Simulation summary

a shorted capacitor of polar (Pca21) Hf0.5Zr0.5O2 (001) between Nb(001) electrodes, 8 cation planes thick, ordered alloy, bcc Nb strained to fit the film, abrupt single-domain model, polarization counted from cubic fluorite, at the interface that the polarization points away from | r2SCAN+rVV10 (remark: not checked against measurements) | areal density of contacts from the film's Hf to the electrode's Nb 11.4 per nm² | shortest length of contacts from the film's Hf to the electrode's Nb 3.17 Å | mean length of contacts from the film's Hf to the electrode's Nb 3.63 Å